rev-vdW-DF2 run on reaction Ni(Me-amd)2(g) + 2/3 Si3H8(g) → NiSi2(s) + 2 CH3NC(CH3)NCH2(g) + 11/3 H2(g), Me-amd: N,N'-dimethylacetamidinate (remark: this method missed its lab check, putting depositions too far uphill) finished: electronic reaction energy = 0.30 eV, reaction free energy with each gas at 1 bar (200 °C) = -2.39 eV, reaction free energy with each gas at 1 bar (300 °C) = -2.86 eV, reaction free energy with each gas at 1 bar (400 °C) = -3.33 eV
ωB97M-V//ωB97X-D3(BJ) run on gas-phase fragmentation of the rearranged CHClBrI⁺ cation to H⁺ and neutral CClBrI (remark: not checked against measurements) finished: dissociation energy at 0 K = 7.83 eV
B3LYP-D4/C-PCM run on fourth transition state in the aqueous cleavage of the Zr-O bond of Zr(OH)3-OSi(OH)3 (a cluster model of a silicate of Zr) by H2O2 (keeping its O-O bond), 3 further explicit waters, etchant at 1 mol/L, a path on which the metal first binds the new group; at this point: Zr-O breaks finished: Zr-O distance (bond to the leaving group) = 3.049 Å, magnitude of the imaginary frequency = 97 cm-1
rev-vdW-DF2 run on C–F bond scission of adsorbed CF to C* and F* on Rh(111) (remark: not checked against measurements) finished: reaction energy (each species adsorbed separately) = 0.44 eV
r2SCAN+rVV10 run on amorphous InGaZnO4 with 6.9 OH/nm², reaction O-H* + HfCl4 → O-HfCl3* + HCl at a full inhibitor layer of aniline (bound by aniline + OH* → C6H6N* + H2O; 4.3 per nm²), 1.16 nm² surface unit cell (remark: not checked against measurements; from a constrained structure, not a true saddle; one patch of a glass that a learned potential made; the slab has a lower form; the top may be a constrained point on the way into the layer) finished: transition-state energy (relative to the separated reactants) = 0.94 eV, activation barrier (from the adsorbed state) = 1.50 eV, shift of the transition-state energy by the inhibitor (inhibited less uninhibited surface, each at its best site) = 2.76 eV
TASK run on a-Al2O3/a-InGaZnO4 interface with a nearby oxygen vacancy, within non-crystalline Al2O3, 1.2 Å from interface no. 1 (remark: one site in one model; shallow levels aren't counted; includes a wider rearrangement of the stack; a lower structure may be missing) finished: stable charge with the Fermi level at the VBM of amorphous InGaZnO4 = 2 e, stable charge with the Fermi level at the CBM of amorphous InGaZnO4 = 0.00 e
detailed balance with unit sticking on rev-vdW-DF2 run on I adatom on Al-terminated RuAl(100) (remark: this method missed its lab check on binding energies) finished: log10 of the desorption rate constant in s⁻¹ (200 °C) = -18.8, log10 of the desorption rate constant in s⁻¹ (300 °C) = -13.1, log10 of the desorption rate constant in s⁻¹ (400 °C) = -9.1
B3LYP-D4/C-PCM with no outer waters run on aqueous [Ge(C2O4)(OH)2(H2O)2], octahedral, singlet, ligand bound by 2 carboxyl O; ligand, in any protonation state: oxalate finished: O-H bond length of the most positive H = 0.975 Å, zero-point energy = 276.6 kJ/mol, coordination number of Ge = 6
RPBE on rescaled rev-vdW-DF2 geometries run on Ni in place of one W atom 3.1 Å below the W(100) surface (remark: the same calculation in rev-vdW-DF2 missed its lab check on pure metals) finished: substitution energy (Ni taken from ferromagnetic solid Ni, W returned to solid W) = 1.21 eV, segregation energy (from the like site 4.6 Å deep, negative if this site is favored) = 0.08 eV
PBE0-D3(BJ) run on gaseous [Mg(Me-amd)2]2, Me-amd: N,N'-dimethylacetamidinato finished: shortest Mg-N distance (centre to ligand) = 2.079 Å, longest Mg-N distance (centre to ligand) = 2.190 Å, intrinsic atomic orbital charge on the central Mg = 1.57 e, Bader charge on the central Mg = 1.73 e, distance between the two central atoms = 2.982 Å
r²SCAN run on Mo→Al substitution (Mo in place of Al) at the Σ3 (112)[1-10] symmetric tilt GB in CsCl-structure NiAl, one solute per 0.80 nm² of boundary area (remark: not checked against measurements) finished: Rice-Wang change in the work of separation per solute atom (negative if embrittling) (solute at its most stable site on either fracture surface) = -0.28 eV, change in the work of separation per area (solute at its most stable site on either fracture surface) = -0.06 J/m², free-surface segregation energy from a substitutional site in bulk NiAl (negative if bound) (solute at its most stable site on either fracture surface) = -0.55 eV
r2SCAN with HSE06 band edges run on cubic Sc2O3 [Ia-3], interstitial As (remark: a lower state may be missing; a further charge may be stable) finished: highest stable charge = 5 e